Q: What does r²SCAN+SOC give for electron transport in Cl$_4$H$_2$O$_2$Rb$_2$Se (space group Cmc2$_1$, orthorhombic)?
A: The thermopower at 300 K for a doping level of 1e+18 cm⁻³ is -632 μV/K, the thermopower at 300 K for a doping level of 1e+19 cm⁻³ is -434 μV/K, the thermopower at 300 K for a doping level of 1e+20 cm⁻³ is -242 μV/K and the thermopower at 300 K for a doping level of 1e+21 cm⁻³ is -83 μV/K.

Task: estimate the r²SCAN+SOC result for hole carriers in Lu$_3$NbO$_7$ (space group P$\bar{1}$, triclinic).
Answer: thermopower at 300 K for a doping level of 1e+18 cm⁻³ 652 μV/K, thermopower at 300 K for a doping level of 1e+19 cm⁻³ 454 μV/K, thermopower at 300 K for a doping level of 1e+20 cm⁻³ 264 μV/K and thermopower at 300 K for a doping level of 1e+21 cm⁻³ 110 μV/K

Q: What does r²SCAN+SOC give for hole carriers in AsBaCdF (space group P4/nmm, tetragonal)?
A: The thermopower at 300 K for a doping level of 1e+18 cm⁻³ is 497 μV/K, the thermopower at 300 K for a doping level of 1e+19 cm⁻³ is 302 μV/K, the thermopower at 300 K for a doping level of 1e+20 cm⁻³ is 130 μV/K and the thermopower at 300 K for a doping level of 1e+21 cm⁻³ is 47 μV/K.

Task: estimate the HSE06+SOC result for hole carriers in AgF$_4$Sc (space group P2$_1$/c, monoclinic).
Answer: thermopower at 300 K for a doping level of 1e+18 cm⁻³ 653 μV/K, thermopower at 300 K for a doping level of 1e+19 cm⁻³ 455 μV/K, thermopower at 300 K for a doping level of 1e+20 cm⁻³ 263 μV/K and thermopower at 300 K for a doping level of 1e+21 cm⁻³ 106 μV/K